DFT results

At the DFT-PBEsol level, Cd_Cu in rhombohedral Sc4AgCu2Zn (space group R-3m) (1/8 substitution) shows a density of states within about 0.4 eV of the Fermi level of 0.891 states/eV per atom.